Simulation summary

[r2SCAN+rVV10] Co(0001) with an adatom, reaction CoCl2(NH3)* + NH3(g) → CoCl2(NH3)2* at the added Co atom (originally bonded to 3 Co), 1.31 nm² cell (remark: not checked against measurements; a state may be metastable): ligand-uptake reaction energy = -1.18 eV
[PBEsol on r2SCAN geometries] NbN [#187], vacancy-mediated migration of Si, on the N sublattice, in a pair with one N vacancy (remark: not checked against measurements): solute–vacancy binding enthalpy at 0 K (positive when the pair is bound) = 0.33 eV
[r2SCAN meta-GGA] HfZrO4 [#7], vacancy on the Hf sublattice, polar orthorhombic phase, Hf and Zr in alternate (001) planes, charge -4, atom: O with 1 Zr at 1.96 Å and 1 Hf at 1.99 Å, 2.2 Å from the defect: O Bader charge q (ground state) = -1.22 e, O Bader charge variation ΔQ with respect to the perfect lattice = 0.10 e
[ωB97M-V//r2SCAN+rVV10 with a CCSD(T) cluster correction] hydroxylated (101) surface of α-cristobalite SiO2, 4.9 OH nm⁻², all single silanols, reaction O-BCl2* + H2O + H2O → O-BCl(OH)* + HCl + H2O (co-reactant's ligand exchange; following O-H* + BCl3 → O-BCl2* + HCl; the grafted B is bonded to one O of the surface), 1.63 nm² surface cell (remark: r2SCAN+rVV10 missed its lab check on barriers): activation barrier relative to the adsorbed state = 0.37 eV, saddle-point energy relative to the separated reactants = -1.14 eV, backward barrier from the adsorbed products = 0.17 eV, overall barrier height, largest energy difference between any state and a later, higher one, counting desorption = 1.00 eV
[GGA-PBEsol] wurtzite GaN with Gd on 16.7% of the cation sites, (0001) film at 0% biaxial strain, one quasi-random Ga40Gd8N48 cell, single domain (remark: not checked against measurements): C11 = 269 GPa, C12 = 125 GPa, C13 = 108 GPa, C33 = 271 GPa, C44 = 70 GPa
[rev-vdW-DF2] Al(CH3)(ads) on Al3Sc(111), mixed Al–Sc termination, surface cell area 1.16 nm²: work function at a coverage of 8.6 per nm² = 4.25 eV, q_Bader per adsorbate (average, 8.6 nm⁻²) = -0.14 e, work function at a coverage of 10.3 per nm² = 4.35 eV, q_Bader per adsorbate (average, 10.3 nm⁻²) = -0.15 e
[DD-r2SCAN] rock-salt MgO, P at the O position, charge-state-specific ground-state geometry (remark: not checked against measurements): elastic dipole P at charge -1, Fermi level at the valence band maximum, with Pij = P δij (positive for expansion of the host) = 27.7 eV
[PBEsol on HSE06 geometries] diamond cubic Si, Co on a lattice site, charge -1, spin 1, about Cs symmetry, nucleus: Co with 4 Si at 2.31 to 2.33 Å, part of the defect and with the most spin: ∫(ρ↑ − ρ↓) dV over the atom's Voronoi cell = 1.016 electrons
[optB88-vdW//rev-vdW-DF2] step in which adsorbed CH3CCHCCH and adsorbed O react to give adsorbed CH2CCHCCH and adsorbed OH on Mo(321) (remark: not checked against measurements): ΔrE for separately adsorbed species = 0.60 eV
[RPBE] bcc Mo(110) / 4 atomic planes of fcc Ir(111) / bcc Mo(110) junction, bottom-up layer order, 14:15:14 surface meshes in the common cell, largest strain 1.5%, in-plane misorientation of close-packed rows 11° between layers 1 and 2 and 11° between layers 2 and 3 (remark: the same calculation in r2SCAN missed its lab check; an idealized interface): Wad of the Ir/upper Mo interface = 4.39 J/m2
[HSE06 hybrid DFT] C on O's site in a stack of amorphous Al2O3 between W(110) electrodes with 6.2 more O per nm², 1.2 Å from the electrode's outer plane at interface 1, at a site bonded to 1 Al + 3 W, 8.8×10¹³ per cm² (remark: one site in one model; unstable Bader basins): electron transfer to the electrode from the defect (QTAIM/Bader), number of electrons = -0.31, atoms-in-molecules (AIM) net charge on the carbon atom = -1.79 e
[rev-vdW-DF2] O3 adsorbed on bare Cu(111), coverage 1.14 per nm², intact (remark: at best metastable, as a reacted form is lower in r2SCAN+rVV10): shortest interfacial O-Cu bond, adsorbate O to substrate Cu = 1.96 Å
[rev-vdW-DF2] substitutional Sn impurity at a lattice site 2.3 Å beneath the (111) surface of Pd (remark: this method missed its lab check on pure metals): E_sub (Sn replacing Pd, solid α-Sn and solid Pd references) = -2.36 eV, segregation energy E_seg with respect to the same type of site at a depth of 4.5 Å (negative if this site is favoured) = -0.15 eV
[PBEsol + non-self-consistent spin-orbit coupling on rescaled r2SCAN geometries] RhSi [#198], free-standing [100] NW (diameter 0.59 nm), 10 atoms/cell, cell formula Rh5Si5, 300 K, I ∥ wire axis (remark: not checked against measurements; partly reconstructed from the ideal cut): ballistic conductance for a Fermi level shift of -0.2 eV = 1.33 G₀, ballistic conductance for a Fermi level shift of -0.1 eV = 1.01 G₀, ballistic conductance for a Fermi level shift of +0.1 eV = 1.00 G₀, ballistic conductance for a Fermi level shift of +0.2 eV = 1.01 G₀
[rev-vdW-DF2 on r2SCAN+rVV10 geometries] single V atom on freestanding 1T-PtSe2 monolayer with two Se vacancies at nearest sites on opposite faces (remark: the same calculation in r2SCAN+rVV10 missed its lab check; a lower state that displaces an atom of the sheet isn't counted): depth of the deepest binding site below the free-atom energy (positive if bound) = 5.32 eV, ΔE_min (ref. adatom on pristine sheet) = -2.24 eV
[r2SCAN meta-GGA] substitutional Cl at the O site in a-InGaZnO with In:Ga:Zn = 1:1:2 (remark: a learned potential made the glass; not checked against measurements; some of its traps are shallow in r2SCAN, and may ionise in a larger cell): standard deviation of the ε(+1/-1) transition level across defect sites = 0.40 eV
[r2SCAN + defect scattering theory] RuAl [#221], Nb at the Ru position (remark: not checked against measurements; may not be converged with the cell's size): specific residual resistivity (dilute limit) = 6.79 μΩ cm per at.%
[r2SCAN+rVV10] Sn-for-S substitution in a freestanding 2H-phase MoS2 monolayer (remark: not checked against measurements): formation energy when neutral (from α-Sn and α-S) = 2.99 eV
[ωB97M-V//ωB97X-D3(BJ)] loss of OCH2CF3 from gas-phase ZnCl(OCH2CF3)⁺ to form ZnCl⁺ (remark: not checked against measurements): dissociation energy D_0 = 2.34 eV
[r2SCAN+rVV10] Ga-substituted wurtzite Al0.67Sc0.33N (8.33% cation-site substitution), (0001)-oriented film at +3% biaxial strain, single Al28Sc16Ga4N48 special quasirandom structure, monodomain (remark: this method missed its lab check): effective thin-film piezoelectric coefficient d33,f (substrate-clamped, along the surface normal) = 24.66 pm/V
[harmonic transition-state theory on optB88-vdW//rev-vdW-DF2] Ru(10-15) surface reaction H* + Al(CH3)* → CH4* + Al* (remark: the same calculation in rev-vdW-DF2 missed its lab check on barriers): log10(kf/s⁻¹) at 200 °C, per site at unit coverages = -2.2, log10(kf/s⁻¹) at 300 °C, per site at unit coverages = 0.4, log10(kf/s⁻¹) at 400 °C, per site at unit coverages = 2.2, common logarithm of the rate constant of the back reaction in s⁻¹ per site, at 300 °C and unit coverages = 2.4
[ωB97M-V//ωB97X-D3(BJ)] gas-phase ion-pair process e⁻ + Ir(O2CH)2 → Ir(O2CH)⁺ + O2CH⁻ + e⁻ (remark: not checked against measurements): thermodynamic threshold energy at 0 K = 9.59 eV
[r2SCAN meta-GGA] amorphous indium gallium zinc oxide with an atomic ratio of In:Ga:Zn = 4:1:1, O atom (bonded to 3 In and 1 Ga; to 2 In and 1 Ga without the defect; 2.59 Å from the defect) at interstitial H (charge -1; as H on metal; nearest metals In at 1.9 Å, In at 2.0 Å, Ga at 2.8 Å, In at 3.0 Å and In at 3.1 Å) (remark: such values missed their lab check; a learned potential made the glass; usually not the lowest form at this charge): oxygen-17 quadrupolar coupling C_Q = 3.82 MHz, EFG asymmetry parameter η = 0.85
[CCSD(T)//ωB97X-D3(BJ)] gas-phase electron–VO2Cl collision process yielding the VO2⁺ fragment ion, a neutral Cl atom and 2 free electrons (remark: not checked against measurements; some of this molecule's thresholds have a large triples correction): thermodynamic threshold energy at 0 K = 12.82 eV